CaTi2IrO8 in Cmmm
functional: r²SCAN
hole effective mass along b: 0.56 mₑ
effective hole mass parallel to a: 0.62 mₑ
effective hole mass along the crystallographic c axis: 27 mₑ

monoclinic Ga₂FeSe₂S₂ in #5
functional: HSE06
theoretical direct band gap: 2.93 eV

orthorhombic Bi₃La in #63
functional: r2SCAN+rVV10
ρλ figure of merit along the worst transport axis: 19.3 ×10⁻¹⁶ Ω m²

KScS2 in P63/mmc
functional: r2SCAN shifted to the HSE06 gap
direct-transition absorption onset at α = 1 × 10⁴ cm⁻¹: 3.70 eV
theoretical optical absorption onset relative to Eg: 0.85 eV
direct-transition absorption onset at α = 10 × 10⁴ cm⁻¹: 3.73 eV
direct-transition absorption coefficient α(589 nm): 0.00 per μm
ideal PCE at 0.5 μm absorber thickness (direct transitions only): 0.4 %

rhombohedral Tl₃AsPo₃ in #160
functional: r2SCAN+rVV10
ρλ figure of merit along the worst transport axis: 688 ×10⁻¹⁶ Ω m²

tetragonal InMgSc₂C in #123
functional: r²SCAN
remark: metallic, and in good metals electrons carry most of the heat
B/G: 1.37
compressional wave velocity: 6.44 km s⁻¹
transverse acoustic velocity: 3.92 km s⁻¹
average sound speed v_avg: 4.33 km s⁻¹
ΘD: 489 K
minimal lattice thermal conductivity (k_min): 1.1 W/mK

Y2PdSi3 in P6/mmm
functional: r²SCAN
imaginary part of the dielectric constant due to interband transitions at 0.5 eV: 25
imaginary part of the dielectric constant due to interband transitions at 0.75 eV: 14
imaginary part of the dielectric constant due to interband transitions at 1 eV: 12
imaginary part of the dielectric constant due to interband transitions at 1.25 eV: 14
imaginary part of the dielectric constant due to interband transitions at 1.5 eV: 15
imaginary part of the dielectric constant due to interband transitions at 2 eV: 24

monoclinic ordered VBr₁.₅Cl₀.₅ in #12
functional: r2SCAN+U+rVV10
antiferromagnetic transition temperature: 22 K
mean-field transition temperature TMF: 89 K
Weiss constant θ: -151 K
magnon bandwidth: 20 meV
maximum magnon velocity: 9.3 km s⁻¹

orthorhombic Zn₃Ag₂Ni in #65
functional: r²SCAN
reflectance dip wavelength: 530 nm
R at the reflectance dip: 49 %

monoclinic YBS₃ in #14
functional: r²SCAN
Vzz at the Y nucleus: -4.54 ×10²¹ V/m²
asymmetry parameter of the electric field gradient at Y: 0.52
Vzz at the B nucleus: 2.63 ×10²¹ V/m²
asymmetry parameter of the electric field gradient at B: 0.11
magnitude of the B quadrupole coupling constant: 2.58 MHz
highest NQR transition frequency for B: 1.29 MHz

hexagonal Sc₄GeN₂S in #187
functional: r²SCAN
compression modulus: 138 GPa

monoclinic C₁₈H₂₈N₂O₉ in #5
functional: r2SCAN+rVV10
n(N 2p) per atom summed over filled states: 3.9
occupied N 2p band centre relative to the VBM: -7.04 eV